Simulation summary

formula  symmetry  functional  result
K2Pt(SH)6  No. 147  r2SCAN+rVV10  electric field gradient Vzz at K 0.59 ×10²¹ V/m²; quadrupole asymmetry parameter for potassium 0.00; K quadrupolar coupling constant CQ (absolute value) 0.855 MHz; K NQR frequency ν_NQR (highest line) 0.427 MHz; electric field gradient Vzz at H 2.04 ×10²¹ V/m²; quadrupole asymmetry parameter for hydrogen 0.10
Ca2Au3ZnGe4  No. 115  r2SCAN  electric field gradient Vzz at Ca 1.33 ×10²¹ V/m²; quadrupole asymmetry parameter for calcium 0.00; Ca quadrupolar coupling constant CQ (absolute value) 1.31 MHz; Ca NQR frequency ν_NQR (highest line) 0.282 MHz; electric field gradient Vzz at Zn -2.65 ×10²¹ V/m²; quadrupole asymmetry parameter for zinc 0.00
ZrOsP  No. 189  r2SCAN  electric field gradient Vzz at Zr -5.17 ×10²¹ V/m²; quadrupole asymmetry parameter for zirconium 0.72; Zr quadrupolar coupling constant CQ (absolute value) 22.0 MHz; Zr NQR frequency ν_NQR (highest line) 6.10 MHz
ScIrSb  No. 62  r2SCAN  electric field gradient Vzz at Sc -0.28 ×10²¹ V/m²; quadrupole asymmetry parameter for scandium 0.25; Sc quadrupolar coupling constant CQ (absolute value) 1.50 MHz; Sc NQR frequency ν_NQR (highest line) 0.320 MHz; electric field gradient Vzz at Sb 8.66 ×10²¹ V/m²; quadrupole asymmetry parameter for antimony 0.31
NiRhAs  No. 62  r2SCAN  electric field gradient Vzz at As -2.75 ×10²¹ V/m²; quadrupole asymmetry parameter for arsenic 0.40; As quadrupolar coupling constant CQ (absolute value) 20.6 MHz; As NQR frequency ν_NQR (highest line) 10.6 MHz
InGaTiF6  No. 5  r2SCAN+U  electric field gradient Vzz at In 9.33 ×10²¹ V/m²; quadrupole asymmetry parameter for indium 0.55; In quadrupolar coupling constant CQ (absolute value) 174 MHz; In NQR frequency ν_NQR (highest line) 28.3 MHz; electric field gradient Vzz at Ga -7.51 ×10²¹ V/m²; quadrupole asymmetry parameter for gallium 0.30
Rb2Np2S5  Cmce  r2SCAN+rVV10  electric field gradient Vzz at Rb -5.42 ×10²¹ V/m²; quadrupole asymmetry parameter for rubidium 0.56; Rb quadrupolar coupling constant CQ (absolute value) 17.5 MHz; Rb NQR frequency ν_NQR (highest line) 9.20 MHz
LiMgPdF6  No. 102  r2SCAN  electric field gradient Vzz at Li -0.101 ×10²¹ V/m²; quadrupole asymmetry parameter for lithium 0.23; Li quadrupolar coupling constant CQ (absolute value) 0.098 MHz; Li NQR frequency ν_NQR (highest line) 0.049 MHz; electric field gradient Vzz at Mg -1.26 ×10²¹ V/m²; quadrupole asymmetry parameter for magnesium 0.70